Relaxed structures from a DFT study of S on O's site near the interface of amorphous HfO2 on monolayer WS2

They can include metastable forms and reference structures, such as a clean host or a free molecule. Learned potentials proposed many of the starting structures, and made any amorphous part.

A periodic cell (H8Hf46O95S33W16, charge +3, net moment 1 μB), relaxed in r2SCAN+rVV10:
198
Lattice="12.6808 0 0 0 10.9819 0 0 0 19.6542" pbc="T T T"
S 1.663 1.198 1.52
S 7.954 1.201 1.465
S 11.175 1.202 1.477
S 0.091 3.941 1.495
S 9.572 3.938 1.467
S 6.362 3.956 1.52
S 1.672 6.685 1.533
S 7.952 6.688 1.493
S 11.169 6.677 1.46
S 0.096 9.431 1.478
S 3.246 9.441 1.544
S 6.381 9.432 1.536
S 9.58 9.436 1.481
S 4.799 1.206 1.55
S 3.237 3.947 1.576
S 4.784 6.704 1.594
W 9.566 0.291 3.01
W 7.98 3.037 3.029
W 11.161 3.037 3.037
W 9.565 5.777 3.02
W 11.175 8.512 3.017
W 0.06 0.272 3.052
W 3.223 0.281 3.11
W 6.404 0.286 3.079
W 1.642 3.021 3.101
W 4.818 3.031 3.121
W 0.062 5.771 3.055
W 3.223 5.774 3.137
W 6.399 5.778 3.095
W 1.649 8.515 3.083
W 4.815 8.527 3.126
W 7.985 8.516 3.055
S 1.607 1.18 4.635
S 8.016 1.214 4.58
S 11.125 1.2 4.591
S 6.435 3.943 4.645
S 0.038 3.951 4.622
S 9.571 3.953 4.589
S 8.012 6.693 4.617
S 11.137 6.687 4.574
S 0.047 9.423 4.605
S 9.595 9.431 4.563
S 4.83 1.188 4.668
S 3.223 3.934 4.691
S 1.614 6.692 4.658
S 4.831 6.688 4.681
S 3.215 9.43 4.67
S 6.434 9.439 4.652
H 8.746 10.161 6.678
H 9.033 3.52 7.213
H 11.046 7.264 7.167
S 6.343 0.867 7.325
O 2.418 1.909 7.324
H 6.207 5.558 7.296
O 11.914 10.6 7.323
O 9.168 10.706 7.348
O 12.024 2.548 7.364
Hf 10.74 1.116 7.534
O 6.723 6.349 7.508
O 3.569 6.609 7.52
O 11.956 7.403 7.462
O 1.517 4.726 7.638
O 5.311 3.946 7.844
O 1.706 9.531 7.87
O 8.873 2.993 8.015
O 4.1 9.821 7.982
Hf 2.611 0.263 8.348
Hf 3.535 4.75 8.264
Hf 0.998 2.851 8.39
O 10.974 4.91 8.382
O 7.544 8.877 8.459
Hf 12.468 9.153 8.494
Hf 0.034 5.765 8.631
Hf 6.738 2.945 8.747
Hf 3.131 8.077 8.679
O 7.226 0.713 8.857
Hf 5.862 9.868 8.855
O 1.218 7.417 9.128
O 0.856 1.052 9.31
Hf 7.181 6.922 9.306
O 10.333 0.712 9.426
O 9.141 6.493 9.417
Hf 9.008 10.021 9.39
O 5.234 7.992 9.537
O 10.604 8.868 9.48
O 2.903 3.259 9.576
O 7.39 4.686 9.627
Hf 9.565 4.461 9.665
O 0.561 4.221 10.033
O 3.532 5.696 10.076
O 3.03 0.199 10.294
O 0.419 9.649 10.39
O 5.8 2.655 10.465
O 12.043 6.541 10.463
O 10.973 3.22 10.654
O 5.684 10.593 10.663
O 8.314 2.692 10.84
O 3.005 8.307 10.817
O 8.346 8.565 10.871
Hf 10.107 7.383 11.039
O 8.513 0.055 11.164
O 6.436 6.324 11.205
Hf 0.997 0.537 11.262
Hf 10.076 1.592 11.288
Hf 0.795 7.86 11.251
Hf 2.693 4.078 11.4
Hf 4.507 6.91 11.419
Hf 6.75 1.15 11.548
O 10.132 5.373 11.477
Hf 6.69 4.274 11.643
Hf 12.062 4.71 11.723
Hf 3.926 10.215 11.822
O 1.382 5.617 11.974
O 1.647 2.355 12.097
O 11.853 0.793 12.151
O 4.694 4.518 12.191
O 11.561 8.29 12.157
O 5.16 8.662 12.466
O 2.035 10.377 12.554
O 4.73 0.759 12.791
Hf 8.113 9.376 12.774
O 9.175 7.482 13.035
O 6.689 2.609 13.06
O 8.087 4.764 13.053
O 1.411 8.004 13.097
O 7.118 0.038 13.292
O 9.63 1.791 13.251
O 3.637 6.677 13.265
O 12.202 3.639 13.421
O 9.84 9.934 13.44
O 2.654 4.124 13.653
O 12.088 6.222 13.69
Hf 11.034 0.469 14.142
Hf 1.664 6.172 14.059
Hf 10.954 8.035 14.1
Hf 1.238 2.678 14.196
O 5.901 6.055 14.219
Hf 8.423 3.118 14.319
Hf 7.946 6.381 14.428
Hf 4.957 7.902 14.374
O 7.09 8.416 14.422
Hf 1.499 9.555 14.443
Hf 5.782 0.982 14.52
Hf 4.496 4.588 14.484
O 12.131 9.714 14.547
O 1.651 0.647 14.713
O 3.457 9.209 14.866
O 4.617 2.573 15.116
Hf 11.451 4.864 15.222
O 9.886 6.25 15.162
O 12.337 1.83 15.369
O 0.826 4.643 15.367
O 1.252 7.631 15.432
O 7.38 1.887 15.544
O 10.075 3.34 15.471
O 7.699 4.62 15.531
O 3.267 5.839 15.553
O 5.58 10.365 15.672
O 10.05 0.634 15.814
O 9.827 8.801 15.871
O 2.154 2.697 16.159
O 11.869 6.644 16.443
O 5.13 7.884 16.403
O 7.741 7.014 16.494
O 5.173 4.561 16.611
Hf 6.975 8.975 16.648
O 1.53 9.761 16.684
Hf 1.176 0.813 16.763
Hf 3.777 9.596 16.898
Hf 11.112 2.168 17.065
Hf 4.118 2.565 17.122
Hf 10.045 7.201 17.128
O 7.963 10.627 17.144
O 11.704 4.17 17.197
O 3.236 0.623 17.337
Hf 1.107 4.078 17.347
Hf 0.699 7.819 17.302
O 11.951 0.204 17.421
Hf 7.096 5.149 17.353
Hf 10.14 10.271 17.367
Hf 7.641 1.645 17.523
Hf 3.68 6.07 17.498
O 5.695 1.658 17.922
O 1.493 6.018 17.907
O 2.952 7.996 17.853
O 11.454 8.551 17.976
O 0.428 2.296 18.053
O 3.136 4.092 18.11
O 9.639 1.344 18.22
O 7.738 3.52 18.167
O 9.066 5.738 18.245
O 8.776 8.603 18.243
O 5.538 9.555 18.181
O 5.578 6.173 18.522
H 5.718 10.44 18.538
H 9.457 4.945 18.632
H 5.743 6.997 18.997
H 8.667 8.445 19.187

A periodic cell (H8Hf46O95S33W16, charge +2, net moment 2 μB), relaxed in r2SCAN+rVV10:
198
Lattice="12.6808 0 0 0 10.9819 0 0 0 19.6542" pbc="T T T"
S 7.79 1.341 1.449
S 1.47 1.341 1.499
S 4.618 1.345 1.501
S 10.996 1.346 1.483
S 3.046 4.087 1.538
S 6.198 4.089 1.486
S 9.401 4.072 1.472
S 12.582 4.078 1.49
S 1.48 6.824 1.505
S 4.607 6.839 1.542
S 7.787 6.824 1.469
S 10.988 6.816 1.456
S 3.06 9.579 1.503
S 6.209 9.575 1.503
S 9.404 9.586 1.471
S 12.589 9.577 1.464
W 6.222 0.427 3.045
W 9.387 0.432 3.01
W 12.564 0.413 3.047
W 7.8 3.171 3.019
W 10.984 3.175 3.046
W 9.386 5.915 3.015
W 12.563 5.912 3.045
W 7.804 8.656 3.029
W 10.996 8.653 3.009
W 3.04 0.422 3.068
W 1.463 3.162 3.082
W 4.636 3.171 3.074
W 3.045 5.914 3.097
W 6.218 5.917 3.056
W 1.469 8.655 3.054
W 4.636 8.665 3.079
S 1.442 1.321 4.62
S 4.638 1.333 4.611
S 7.819 1.345 4.57
S 10.951 1.332 4.598
S 6.24 4.086 4.612
S 9.385 4.092 4.589
S 12.551 4.094 4.619
S 1.45 6.832 4.634
S 4.651 6.831 4.639
S 7.819 6.834 4.592
S 10.959 6.828 4.57
S 3.043 9.571 4.631
S 6.244 9.58 4.615
S 9.406 9.565 4.552
S 12.559 9.556 4.589
S 3.054 4.077 4.654
H 8.748 10.22 6.723
S 5.981 0.972 7.129
H 9.114 3.483 7.223
H 11.087 7.273 7.161
O 2.463 1.927 7.307
O 12.062 2.553 7.341
O 11.879 10.606 7.297
H 6.271 5.492 7.359
O 12.003 7.418 7.433
O 9.134 10.796 7.388
O 6.757 6.319 7.511
Hf 10.737 1.158 7.573
O 1.583 4.729 7.638
O 3.637 6.584 7.601
O 5.372 3.909 7.898
O 1.749 9.587 7.867
O 8.976 2.904 7.993
O 4.161 9.844 8.022
Hf 3.602 4.71 8.319
Hf 2.686 0.302 8.363
Hf 1.027 2.861 8.38
O 11.002 4.938 8.367
O 7.573 8.898 8.493
Hf 12.492 9.179 8.46
Hf 0.085 5.773 8.621
Hf 6.811 2.8 8.721
Hf 3.188 8.12 8.667
Hf 5.959 10.017 8.856
O 1.266 7.438 9.103
O 7.373 0.654 9.249
O 0.899 1.056 9.295
Hf 7.208 6.926 9.299
O 9.164 6.479 9.438
Hf 9.04 10.058 9.437
O 10.422 0.711 9.465
O 10.643 8.859 9.467
O 2.926 3.217 9.608
O 7.472 4.596 9.6
O 5.29 8.013 9.554
Hf 9.621 4.443 9.676
O 0.557 4.228 9.967
O 3.65 5.59 10.165
O 3.053 0.203 10.329
O 0.431 9.661 10.363
O 5.896 2.597 10.464
O 12.123 6.545 10.473
O 11.064 3.208 10.654
O 5.667 10.575 10.729
O 3.032 8.292 10.783
O 8.449 2.669 10.882
O 8.389 8.549 10.893
Hf 10.167 7.372 11.023
Hf 1.059 0.527 11.246
O 6.467 6.245 11.18
Hf 0.844 7.899 11.229
Hf 10.209 1.582 11.336
O 8.755 10.965 11.313
Hf 6.952 1.07 11.421
Hf 4.582 6.967 11.362
Hf 2.856 4.017 11.466
O 10.21 5.36 11.462
Hf 6.774 4.187 11.621
Hf 12.149 4.69 11.713
Hf 3.952 10.205 11.868
O 1.463 5.495 11.984
O 1.709 2.32 12.11
O 11.942 0.757 12.208
O 11.613 8.28 12.174
O 4.813 4.296 12.291
O 5.178 8.636 12.5
O 2.003 10.28 12.525
Hf 8.198 9.323 12.798
O 4.536 0.694 12.977
O 6.813 2.469 13.022
O 9.24 7.422 13.037
O 8.147 4.697 13.059
O 1.483 7.919 13.08
O 3.717 6.578 13.193
O 7.058 10.899 13.187
O 9.729 1.738 13.301
O 12.256 3.592 13.421
O 9.9 9.866 13.537
O 2.724 4.056 13.698
O 12.149 6.168 13.677
Hf 1.742 6.104 14.039
Hf 11.016 7.97 14.115
Hf 11.109 0.399 14.176
Hf 1.288 2.619 14.191
O 5.972 5.99 14.225
Hf 8.483 3.048 14.323
Hf 8.007 6.316 14.426
Hf 4.992 7.804 14.37
O 7.141 8.35 14.423
Hf 1.554 9.484 14.431
Hf 5.835 0.92 14.466
Hf 4.582 4.512 14.482
O 12.195 9.633 14.592
O 1.684 0.578 14.708
O 3.512 9.139 14.864
O 4.726 2.533 15.147
Hf 11.516 4.805 15.212
O 9.945 6.189 15.167
O 12.396 1.783 15.389
O 0.893 4.593 15.367
O 1.322 7.567 15.42
O 7.453 1.814 15.545
O 10.134 3.291 15.494
O 7.756 4.558 15.538
O 3.372 5.842 15.521
O 5.656 10.327 15.679
O 10.117 0.579 15.847
O 9.87 8.743 15.905
O 2.219 2.631 16.154
O 11.932 6.605 16.418
O 5.198 7.832 16.398
O 7.802 6.957 16.497
O 5.237 4.527 16.631
Hf 7.039 8.925 16.622
O 1.593 9.703 16.683
Hf 1.233 0.754 16.761
Hf 3.847 9.544 16.884
Hf 11.17 2.122 17.08
Hf 4.188 2.498 17.125
Hf 10.11 7.138 17.136
O 11.772 4.128 17.2
O 8.028 10.564 17.186
O 3.297 0.565 17.339
Hf 1.176 4.021 17.337
Hf 0.77 7.765 17.286
O 12.014 0.154 17.447
Hf 7.15 5.1 17.356
Hf 10.202 10.213 17.392
Hf 7.699 1.591 17.521
Hf 3.753 6.022 17.484
O 3.022 7.947 17.847
O 5.758 1.603 17.947
O 1.567 5.963 17.894
O 11.533 8.488 17.983
O 0.494 2.248 18.058
O 3.203 4.036 18.095
O 9.694 1.305 18.238
O 7.787 3.47 18.173
O 5.604 9.491 18.171
O 9.119 5.691 18.266
O 8.861 8.534 18.266
O 5.635 6.142 18.541
H 5.793 10.376 18.52
H 9.501 4.886 18.636
H 5.799 6.992 18.968
H 8.725 8.331 19.197

A periodic cell (H8Hf46O95S33W16, charge +3, net moment 1 μB), relaxed in r2SCAN+rVV10:
198
Lattice="12.6808 0 0 0 10.9819 0 0 0 19.6542" pbc="T T T"
S 1.159 0.976 1.489
S 4.337 0.967 1.476
S 7.52 0.98 1.485
S 10.688 0.986 1.527
S 2.745 3.717 1.501
S 5.926 3.729 1.474
S 9.111 3.739 1.5
S 12.273 3.733 1.49
S 1.17 6.474 1.501
S 4.321 6.47 1.516
S 7.524 6.483 1.515
S 10.688 6.485 1.505
S 2.761 9.205 1.499
S 5.931 9.198 1.528
S 12.272 9.221 1.504
S 9.098 9.227 1.566
W 2.743 0.057 3.046
W 4.342 2.802 3.042
W 7.51 2.817 3.04
W 5.928 5.553 3.047
W 5.925 0.065 3.053
W 9.091 0.086 3.081
W 12.276 0.062 3.071
W 1.172 2.805 3.062
W 10.693 2.833 3.063
W 2.748 5.546 3.063
W 9.102 5.566 3.067
W 12.273 5.562 3.059
W 1.176 8.298 3.065
W 4.339 8.294 3.079
W 7.5 8.296 3.097
W 10.702 8.303 3.078
S 1.171 0.975 4.616
S 4.326 0.969 4.578
S 7.495 0.999 4.617
S 10.686 1.007 4.631
S 2.767 3.717 4.618
S 5.926 3.721 4.597
S 9.093 3.733 4.619
S 12.281 3.746 4.613
S 4.345 6.449 4.617
S 1.177 6.468 4.627
S 7.506 6.456 4.637
S 10.689 6.469 4.631
S 2.755 9.214 4.627
S 5.917 9.224 4.647
S 9.102 9.214 4.628
S 12.285 9.217 4.624
H 8.977 10.149 6.683
H 11.324 7.408 7.045
O 2.294 2.034 7.135
H 9.215 3.467 7.147
O 12.045 10.702 7.253
S 5.229 1.909 7.393
O 12.065 2.655 7.357
H 6.401 5.368 7.441
O 12.206 7.546 7.416
O 9.226 10.784 7.365
Hf 10.829 1.181 7.517
O 3.499 6.903 7.548
O 1.749 4.917 7.681
O 5.421 3.556 7.802
O 4.399 10.122 7.936
O 9.133 2.95 7.969
O 5.954 6.04 7.971
O 1.939 9.863 7.974
Hf 1.067 3.023 8.302
Hf 3.784 5.029 8.257
Hf 2.906 0.619 8.353
O 11.21 5.057 8.432
O 7.643 8.874 8.457
Hf 12.659 9.327 8.474
Hf 0.258 5.961 8.657
Hf 3.275 8.389 8.71
Hf 7.116 2.667 8.861
Hf 6.079 10.034 8.941
O 1.351 7.671 9.146
O 7.467 0.64 9.202
O 1.091 1.303 9.344
Hf 7.212 6.947 9.347
O 10.518 0.742 9.424
O 3.137 3.389 9.439
O 9.181 6.537 9.381
O 10.764 8.913 9.431
Hf 9.144 10.081 9.411
O 7.555 4.635 9.576
O 5.353 8.171 9.579
Hf 9.75 4.525 9.652
O 0.807 4.357 10.057
O 3.677 5.807 10.076
O 3.199 0.3 10.338
O 0.503 9.832 10.385
O 6.019 2.639 10.503
O 12.232 6.66 10.49
O 11.191 3.307 10.641
O 8.556 2.668 10.707
O 5.822 10.634 10.796
O 3.125 8.411 10.852
O 8.467 8.613 10.862
Hf 10.252 7.46 10.992
Hf 1.191 0.654 11.243
O 6.545 6.377 11.17
O 8.86 0.037 11.297
Hf 10.345 1.644 11.281
Hf 2.807 4.143 11.313
Hf 0.907 8.054 11.269
O 10.294 5.455 11.418
Hf 4.61 7.024 11.448
Hf 7.066 1.127 11.503
Hf 6.796 4.289 11.607
Hf 12.25 4.82 11.726
Hf 4.057 10.302 11.891
O 1.558 5.701 11.985
O 1.822 2.457 12.082
O 11.664 8.407 12.146
O 12.057 0.879 12.19
O 4.84 4.573 12.165
O 5.29 8.719 12.492
O 2.122 10.417 12.548
Hf 8.31 9.423 12.792
O 4.719 0.804 12.953
O 6.903 2.61 12.997
O 8.207 4.818 13.013
O 9.334 7.532 13.014
O 1.53 8.07 13.112
O 9.805 1.866 13.225
O 7.227 0.048 13.266
O 3.784 6.751 13.285
O 12.369 3.714 13.406
O 10.004 9.984 13.526
O 2.811 4.204 13.644
O 12.221 6.285 13.649
Hf 1.822 6.239 14.053
Hf 11.105 8.104 14.11
Hf 11.204 0.541 14.152
Hf 1.405 2.76 14.187
O 6.047 6.128 14.21
Hf 8.581 3.184 14.295
Hf 8.094 6.435 14.412
Hf 5.12 7.977 14.4
O 7.254 8.47 14.427
Hf 5.933 1.042 14.504
Hf 4.637 4.668 14.481
Hf 1.649 9.628 14.453
O 12.286 9.779 14.575
O 1.802 0.723 14.71
O 3.608 9.277 14.872
O 4.816 2.675 15.126
Hf 11.603 4.936 15.203
O 10.031 6.314 15.152
O 12.498 1.914 15.371
O 0.978 4.72 15.354
O 1.419 7.702 15.435
O 7.554 1.958 15.524
O 10.233 3.414 15.454
O 7.847 4.684 15.517
O 3.416 5.91 15.565
O 5.748 10.417 15.659
O 10.21 0.719 15.816
O 9.975 8.864 15.876
O 2.324 2.782 16.146
O 12.017 6.74 16.398
O 5.292 7.955 16.426
O 7.9 7.083 16.489
O 5.324 4.66 16.625
Hf 7.142 9.053 16.648
O 1.68 9.842 16.69
Hf 1.333 0.896 16.759
Hf 3.937 9.676 16.899
Hf 11.269 2.254 17.063
Hf 4.282 2.647 17.118
Hf 10.194 7.262 17.125
O 8.129 10.708 17.144
O 11.861 4.26 17.185
O 3.392 0.705 17.326
Hf 1.272 4.163 17.331
Hf 7.236 5.233 17.346
Hf 0.854 7.897 17.293
Hf 10.297 10.343 17.348
O 12.103 0.291 17.431
Hf 7.797 1.731 17.502
Hf 3.84 6.152 17.512
O 5.849 1.712 17.906
O 1.645 6.098 17.905
O 3.109 8.081 17.855
O 0.592 2.387 18.045
O 11.608 8.615 17.97
O 3.295 4.171 18.113
O 9.782 1.456 18.211
O 7.844 3.601 18.172
O 9.207 5.805 18.25
O 8.942 8.678 18.225
O 5.704 9.675 18.168
O 5.732 6.264 18.55
H 5.875 10.583 18.474
H 9.589 5.008 18.635
H 5.905 7.089 19.019
H 8.843 8.597 19.182

A periodic cell (H8Hf46O95S33W16, charge +2), relaxed in r2SCAN+rVV10:
198
Lattice="12.6808 0 0 0 10.9819 0 0 0 19.6542" pbc="T T T"
S 11.204 6.76 1.443
S 1.701 1.291 1.51
S 4.833 1.301 1.546
S 7.981 1.291 1.459
S 11.209 1.292 1.464
S 0.126 4.027 1.485
S 6.394 4.044 1.517
S 9.605 4.022 1.458
S 1.708 6.774 1.517
S 7.982 6.774 1.48
S 0.134 9.522 1.458
S 3.281 9.537 1.53
S 6.412 9.53 1.524
S 9.611 9.527 1.457
S 3.275 4.038 1.569
S 4.818 6.803 1.589
W 0.096 0.36 3.041
W 9.6 0.379 2.998
W 8.016 3.125 3.027
W 11.195 3.123 3.032
W 0.099 5.859 3.043
W 9.598 5.863 3.009
W 8.02 8.605 3.039
W 11.21 8.6 2.996
W 3.258 0.372 3.104
W 6.438 0.376 3.079
W 1.677 3.113 3.095
W 4.853 3.123 3.123
W 3.256 5.865 3.13
W 6.433 5.868 3.091
W 1.685 8.606 3.069
W 4.849 8.625 3.118
S 9.63 9.515 4.546
S 1.637 1.268 4.63
S 8.056 1.302 4.582
S 11.156 1.281 4.585
S 0.071 4.042 4.619
S 6.47 4.035 4.648
S 9.605 4.042 4.587
S 8.048 6.785 4.61
S 11.17 6.778 4.56
S 0.08 9.507 4.591
S 6.471 9.524 4.647
S 4.861 1.277 4.673
S 3.255 4.029 4.694
S 1.647 6.785 4.652
S 4.862 6.784 4.678
S 3.245 9.521 4.667
H 8.78 10.131 6.657
H 11.13 7.273 7.038
H 9.012 3.515 7.195
S 6.333 0.86 7.32
O 2.428 1.913 7.346
H 6.204 5.552 7.267
O 11.905 10.604 7.331
O 9.156 10.687 7.346
O 12.017 2.545 7.394
Hf 10.724 1.119 7.503
O 6.717 6.333 7.513
O 3.573 6.594 7.535
O 11.991 7.402 7.456
O 1.514 4.715 7.65
O 5.307 3.929 7.851
O 1.705 9.524 7.88
O 8.865 2.993 8.004
O 4.099 9.807 7.987
Hf 2.618 0.256 8.346
Hf 3.532 4.733 8.259
Hf 0.997 2.841 8.402
O 10.972 4.908 8.383
O 7.54 8.861 8.463
Hf 12.466 9.154 8.489
Hf 0.032 5.76 8.627
Hf 6.735 2.929 8.742
Hf 3.13 8.066 8.682
Hf 5.864 9.862 8.849
O 7.221 0.698 8.863
O 1.221 7.403 9.14
O 0.861 1.036 9.314
Hf 7.172 6.908 9.303
O 10.313 0.717 9.405
O 9.134 6.482 9.417
Hf 9.007 10.013 9.379
O 5.232 7.98 9.541
O 10.603 8.862 9.481
O 2.904 3.25 9.588
O 7.387 4.67 9.629
Hf 9.561 4.452 9.658
O 0.56 4.212 10.041
O 3.53 5.681 10.082
O 3.034 0.187 10.295
O 0.415 9.638 10.392
O 5.799 2.638 10.464
O 12.038 6.531 10.461
O 10.969 3.212 10.652
O 5.684 10.575 10.664
O 8.311 2.676 10.836
O 3.005 8.296 10.82
O 8.344 8.554 10.872
Hf 10.102 7.373 11.033
O 8.515 0.04 11.161
O 6.433 6.308 11.206
Hf 0.79 7.849 11.25
Hf 0.999 0.523 11.261
Hf 10.076 1.578 11.275
Hf 2.69 4.071 11.402
Hf 4.505 6.897 11.417
Hf 6.754 1.135 11.54
O 10.127 5.363 11.473
Hf 6.686 4.257 11.639
Hf 12.056 4.701 11.721
Hf 3.926 10.198 11.819
O 1.375 5.608 11.978
O 11.85 0.778 12.141
O 1.645 2.339 12.099
O 4.693 4.498 12.193
O 11.556 8.276 12.156
O 5.162 8.648 12.468
O 2.035 10.358 12.553
O 4.725 0.74 12.793
Hf 8.106 9.357 12.773
O 8.086 4.746 13.048
O 9.171 7.464 13.033
O 6.688 2.589 13.055
O 1.406 7.988 13.097
O 9.627 1.774 13.241
O 7.115 0.02 13.286
O 3.633 6.664 13.259
O 12.198 3.626 13.417
O 9.833 9.916 13.435
O 2.647 4.111 13.654
O 12.081 6.208 13.692
Hf 11.027 0.454 14.134
Hf 1.658 6.158 14.06
Hf 10.947 8.02 14.099
Hf 1.231 2.663 14.193
O 5.897 6.04 14.211
Hf 8.418 3.097 14.314
Hf 7.942 6.362 14.425
Hf 4.954 7.886 14.375
O 7.088 8.395 14.422
Hf 1.492 9.537 14.442
Hf 5.779 0.959 14.518
Hf 4.493 4.573 14.482
O 12.125 9.7 14.537
O 1.643 0.629 14.706
O 3.447 9.183 14.867
O 4.609 2.55 15.104
Hf 11.445 4.846 15.224
O 9.882 6.231 15.161
O 12.329 1.813 15.359
O 0.821 4.627 15.366
O 1.231 7.615 15.432
O 7.378 1.864 15.539
O 10.071 3.32 15.463
O 7.691 4.6 15.52
O 3.263 5.83 15.547
O 5.571 10.333 15.659
O 10.045 0.611 15.804
O 9.829 8.777 15.864
O 2.145 2.678 16.151
O 5.121 7.857 16.403
O 11.863 6.613 16.458
O 7.736 6.99 16.49
O 5.168 4.539 16.587
Hf 6.964 8.945 16.66
O 1.522 9.742 16.68
Hf 1.17 0.795 16.758
Hf 3.769 9.576 16.898
Hf 11.106 2.144 17.061
Hf 4.112 2.547 17.11
Hf 10.041 7.182 17.13
O 7.958 10.599 17.123
O 11.698 4.145 17.192
O 3.23 0.604 17.324
Hf 1.101 4.058 17.348
Hf 0.693 7.8 17.307
O 11.946 0.183 17.406
Hf 7.098 5.121 17.35
Hf 10.135 10.251 17.366
Hf 7.635 1.615 17.522
Hf 3.674 6.052 17.496
O 2.94 7.976 17.843
O 5.688 1.638 17.9
O 1.491 5.997 17.899
O 0.42 2.272 18.042
O 11.449 8.538 17.965
O 7.75 3.49 18.142
O 3.13 4.071 18.091
O 9.635 1.309 18.207
O 9.057 5.716 18.234
O 8.77 8.586 18.239
O 5.525 9.538 18.172
O 5.567 6.101 18.51
H 5.702 10.41 18.559
H 9.445 4.948 18.672
H 5.716 6.796 19.164
H 8.661 8.436 19.186

A periodic cell (H8Hf46O95S33W16, charge +1, net moment 1 μB), relaxed in r2SCAN+rVV10:
198
Lattice="12.6808 0 0 0 10.9819 0 0 0 19.6542" pbc="T T T"
S 11.071 6.853 1.448
S 1.561 1.384 1.498
S 4.703 1.391 1.512
S 7.867 1.381 1.457
S 11.078 1.384 1.476
S 3.138 4.131 1.546
S 6.281 4.13 1.497
S 9.483 4.109 1.468
S 12.669 4.117 1.486
S 1.569 6.866 1.503
S 7.867 6.866 1.473
S 3.149 9.625 1.505
S 6.294 9.62 1.508
S 9.487 9.627 1.457
S 12.678 9.617 1.456
S 4.692 6.89 1.554
W 9.473 0.465 3.01
W 12.649 0.452 3.041
W 7.889 3.213 3.026
W 11.068 3.213 3.044
W 9.471 5.953 3.014
W 12.65 5.952 3.042
W 7.898 8.7 3.033
W 11.076 8.696 2.999
W 3.126 0.464 3.078
W 6.305 0.467 3.058
W 1.548 3.205 3.084
W 4.725 3.216 3.091
W 3.129 5.959 3.105
W 6.305 5.961 3.068
W 1.557 8.697 3.054
W 4.723 8.713 3.089
S 1.516 1.361 4.62
S 4.723 1.373 4.624
S 7.912 1.386 4.581
S 11.033 1.367 4.596
S 6.332 4.131 4.628
S 9.473 4.133 4.593
S 12.632 4.136 4.622
S 1.529 6.877 4.639
S 7.911 6.879 4.6
S 11.042 6.872 4.564
S 3.123 9.613 4.644
S 6.336 9.615 4.626
S 9.499 9.605 4.565
S 12.64 9.595 4.586
S 3.135 4.123 4.669
S 4.736 6.877 4.653
H 8.218 10.946 6.961
S 5.891 0.945 7.15
H 11.152 7.253 7.06
H 9.082 3.479 7.204
O 2.437 1.895 7.311
H 6.258 5.495 7.335
O 11.836 10.568 7.314
O 9.1 10.826 7.339
O 12.051 2.552 7.374
O 12.028 7.381 7.446
Hf 10.733 1.145 7.548
O 6.727 6.323 7.52
O 1.56 4.704 7.649
O 3.616 6.576 7.562
O 5.364 3.91 7.869
O 1.732 9.552 7.894
O 8.941 2.91 7.982
O 4.139 9.777 8.034
Hf 3.587 4.707 8.269
Hf 2.688 0.26 8.351
Hf 1.03 2.826 8.386
O 11.012 4.899 8.412
O 7.54 8.896 8.501
Hf 12.48 9.15 8.469
Hf 0.081 5.749 8.636
Hf 6.782 2.792 8.691
Hf 3.186 8.06 8.705
Hf 5.924 9.992 8.874
O 1.255 7.404 9.135
O 7.352 0.64 9.243
O 0.897 1.025 9.299
Hf 7.183 6.928 9.3
O 9.141 6.453 9.433
Hf 9.026 10.06 9.407
O 10.423 0.702 9.454
O 10.615 8.845 9.457
O 2.952 3.202 9.576
O 7.441 4.581 9.598
O 5.26 7.983 9.583
Hf 9.59 4.422 9.686
O 0.633 4.212 10.042
O 3.569 5.631 10.098
O 3.037 0.155 10.322
O 5.883 2.588 10.447
O 0.405 9.629 10.374
O 12.086 6.527 10.472
O 11.067 3.205 10.656
O 5.648 10.577 10.743
O 3.013 8.247 10.841
O 8.452 2.661 10.871
O 8.367 8.543 10.881
Hf 10.134 7.363 11.013
Hf 1.042 0.49 11.245
O 6.466 6.245 11.179
Hf 0.824 7.863 11.248
Hf 10.207 1.568 11.319
O 8.749 10.952 11.294
Hf 6.955 1.069 11.399
Hf 2.724 4.031 11.393
Hf 4.553 6.868 11.408
O 10.172 5.347 11.472
Hf 6.725 4.186 11.598
Hf 12.108 4.695 11.729
Hf 3.929 10.142 11.855
O 1.416 5.561 11.992
O 1.675 2.304 12.091
O 11.924 0.74 12.207
O 4.741 4.426 12.201
O 11.577 8.261 12.171
O 5.183 8.593 12.48
O 1.982 10.256 12.529
Hf 8.164 9.315 12.785
O 4.464 0.615 13.017
O 6.748 2.474 12.995
O 8.099 4.689 13.044
O 9.203 7.413 13.028
O 1.424 7.918 13.111
O 7.039 10.909 13.17
O 9.697 1.727 13.282
O 3.675 6.602 13.263
O 12.229 3.584 13.416
O 9.864 9.856 13.528
O 2.682 4.056 13.652
O 12.105 6.157 13.69
Hf 1.698 6.103 14.06
Hf 10.975 7.967 14.109
Hf 11.075 0.393 14.172
Hf 1.26 2.611 14.179
O 5.934 6.002 14.218
Hf 8.443 3.037 14.301
Hf 7.976 6.306 14.417
Hf 4.99 7.841 14.377
O 7.131 8.347 14.428
Hf 1.518 9.479 14.442
Hf 5.788 0.898 14.451
Hf 4.529 4.533 14.464
O 12.157 9.628 14.586
O 1.648 0.569 14.7
O 3.471 9.12 14.875
O 4.692 2.539 15.106
Hf 11.474 4.793 15.224
O 9.914 6.188 15.166
O 12.362 1.776 15.376
O 0.852 4.574 15.362
O 1.274 7.557 15.443
O 7.422 1.799 15.519
O 10.093 3.28 15.478
O 7.724 4.547 15.518
O 3.295 5.775 15.551
O 5.628 10.28 15.645
O 10.082 0.568 15.838
O 9.848 8.731 15.901
O 2.19 2.624 16.134
O 5.161 7.808 16.408
O 11.898 6.568 16.458
O 7.771 6.941 16.493
O 5.207 4.518 16.603
Hf 7.008 8.905 16.641
O 1.559 9.695 16.693
Hf 1.207 0.747 16.754
Hf 3.81 9.527 16.891
Hf 11.14 2.103 17.075
Hf 4.162 2.499 17.093
Hf 10.076 7.132 17.142
O 11.739 4.101 17.198
O 7.997 10.549 17.163
O 3.274 0.558 17.309
Hf 1.148 4.008 17.334
Hf 7.127 5.08 17.346
Hf 0.735 7.749 17.31
O 11.985 0.143 17.43
Hf 10.172 10.203 17.394
Hf 7.674 1.575 17.495
Hf 3.72 6.003 17.495
O 2.982 7.929 17.846
O 5.731 1.591 17.896
O 1.535 5.943 17.907
O 0.471 2.231 18.044
O 11.495 8.487 17.979
O 7.773 3.448 18.143
O 3.174 4.014 18.084
O 9.666 1.279 18.224
O 5.566 9.496 18.162
O 9.084 5.676 18.252
O 8.819 8.528 18.263
O 5.606 6.075 18.531
H 5.75 10.375 18.529
H 9.464 4.895 18.675
H 5.767 6.827 19.113
H 8.685 8.346 19.2
